DFT results

When Al2 As3 In1 [Cm] (Cm order) is calculated with SCAN0, the lowest photon energy hν with α ≥ 10 μm⁻¹ is 3.748 eV, the reflectivity R(λ = 589 nm) is 24.47 %, the optical constant n at 589 nm is 2.958, the imaginary refractive index (589 nm) is 0.000, the optical constant n at 193 nm is 2.121 and the imaginary refractive index (193 nm) is 2.881. We ran DFT-PBEsol on ZnSc2SnO6 [R3] and found that its lowest photon energy hν with α ≥ 10 μm⁻¹ is 4.071 eV, its reflectivity R(λ = 589 nm) is 15.25 %, its optical constant n at 589 nm is 2.282, its imaginary refractive index (589 nm) is 0.000, its optical constant n at 193 nm is 2.111 and its imaginary refractive index (193 nm) is 1.207. We ran DFT-r2SCAN on Pb2Sn2STe3 [P4mm] and found that its lowest photon energy hν with α ≥ 10 μm⁻¹ is 1.140 eV, its reflectivity R(λ = 589 nm) is 59.20 %, its optical constant n at 589 nm is 5.167, its optical constant n at 193 nm is 1.186 and its imaginary refractive index (193 nm) is 1.564. When beta-silver gallium oxide (+3.6% shear strain between [001] and [010]) is calculated with DFT-r2SCAN, the lowest photon energy hν with α ≥ 10 μm⁻¹ is 3.258 eV, the reflectivity R(λ = 589 nm) is 13.16 %, the optical constant n at 589 nm is 2.100, the imaginary refractive index (589 nm) is 0.249, the optical constant n at 193 nm is 1.943 and the imaginary refractive index (193 nm) is 0.704.